formula  symmetry  system  functional  result
layered LiMoO$_2$  R$\bar{3}$m  (10$\bar{1}$0)-oriented surface, 8.0 Å film  PBEsol+DMFT  long-time d-shell moment in the paramagnet (maximum over sites) 0.369 Bohr magnetons; maximum equal-time d-shell moment 1.809 Bohr magnetons; quasiparticle mass renormalization 1.268
HfAg$_3$S$_4$  P$\bar{4}$3m  neutral vacant Hf site, 32-atom cell  PBEsol  density of electronic states g(E) within roughly 0.4 eV on either side of the Fermi level 0.683 states/eV per atom
ordered Hf$_{1.5}$Zr$_{0.5}$BiP  P3m1  (11$\bar{2}$0)-oriented surface, 3.8 Å film  PET-OMAD-S (machine-learned potential)  specific surface energy 1.18 J m⁻²
Fr$_2$AsCl$_5$  I4mm  Br-for-Cl substitution (site 2 of 2), 1 in 20  HSE06  a 7.987 angstrom; unit-cell parameter c 9.687 angstrom; mean nearest-neighbor distance d$_{NN}$ of the dopant site 2.673 angstrom; relative change in mean atomic volume 0.843 %